Simulation summary

Compound, Case, Method, Remark, Result
(101) surface of α-cristobalite SiO2 with 4.9 Q³ silanols per nm², "reaction O-H* + Ta(OEt)5 → O-Ta(OEt)4* + EtOH (first ligand exchange), 1.63 nm² supercell", RPBE//r²SCAN+rVV10, not checked against measurements, "adsorption energy before reaction (negative if bound) 0.42 eV; reaction energy (from the separated reactants to the separated products) 0.05 eV; reaction energy (from the separated reactants to the separated products, at the best site found) 0.10 eV; reaction energy (from the separated reactants to the adsorbed products, before desorption) -0.07 eV; desorption energy of the gaseous product 0.12 eV"
unpassivated Ge(100) p(2×2) surface with buckled dimers, "reaction SiCl4 → SiCl3* + Cl* (dissociative adsorption), 1.28 nm² surface cell", r²SCAN+rVV10, not checked against measurements, "adsorption energy before reaction (negative if bound) -0.44 eV; reaction energy (from the separated reactants to the product) -1.54 eV; reaction energy (from the separated reactants to the product, at the best site found) -1.75 eV"